{"formula": "bare W(110)", "case": "(cyclopentadienyl)tris(dimethylamido)zirconium adsorbed on a full inhibitor layer of butanethiol (bound by BuSH → C4H9S* + ½ H2; 6.1 per nm²), less one molecule per cell,, 1.48 nm² cell, gas at 10 Pa", "xc": "transition-state theory on optB88-vdW//r2SCAN+rVV10", "remark": "not checked against measurements; the reference layer relaxed to a lower form; with estimated vibrations", "log10 of the equilibrium fractional coverage by the intact molecule, ignoring reactions (250 °C)": -7.9}
{"formula": "non-crystalline Si3N4 with 4.3 surface NH2 and 4.3 surface NH per square nanometer", "case": "reaction CCTBA → Co2(CO)5(C6H10)* + CO (CCTBA = dicobalt hexacarbonyl tert-butylacetylene), supercell area 1.16 nm², p_gas = 10 Pa", "xc": "transition-state theory on r2SCAN+rVV10", "remark": "this method missed its lab check on sticking probabilities; a lower, reacted state exists; its edge-sharing tetrahedra may be unusually reactive; one patch of a glass that a learned potential made; the reference surface relaxed to a lower form; the slab has a lower form", "log10 of the reverse rate constant in s⁻¹ (250 °C)": 7.1, "log10 of the reaction probability per collision (250 °C)": -10.0}